Calculated properties

| crystal | case | theory | result |
|---|---|---|---|
| Zn-doped antipolar orthorhombic Pbca HfO2 with 9.38% Zn on the cation sites and 4.69% charge-compensating O vacancies on the O sites | zero external stress, random alloy modelled by one Hf29Zn3O61 SQS | r2SCAN+rVV10 | Bader charge of Zn (average) 1.37 e; Bader charge of Hf (average) 2.72 e; Bader charge of O (average) -1.36 e |
| layered hexagonal (held flat) ZnO with uncompensated vacancies on 6.25% of the O sites | no applied stress or strain, modeled with a Zn48O45 cell | r2SCAN+rVV10 | Bader charge of Zn (average) 1.23 e; Bader charge of O (average) -1.31 e |
| layered hexagonal ZnO (constrained planar) with 25% of the cations replaced by Mg in complete columns along the c axis | no applied stress or strain, modeled with a Zn36Mg12O48 cell | r2SCAN+rVV10 | Bader charge of Zn (average) 1.30 e; Bader charge of Mg (average) 1.74 e; Bader charge of O (average) -1.42 e |
| charge-compensated Zn-doped tetragonal Hf0.5Zr0.5O2 (P42/nmc) with Zn on 3.12% of cation sites and vacancies on 1.56% of O sites | in-plane lattice fixed to the polar phase's (001) plane at 0% biaxial strain, most stable orientation of this phase, one Zr16Hf15ZnO63 special quasirandom structure | r2SCAN+rVV10 | Bader charge of Zn (average) 1.35 e; Bader charge of Hf (average) 2.73 e; Bader charge of Zr (average) 2.69 e; Bader charge of O (average) -1.36 e |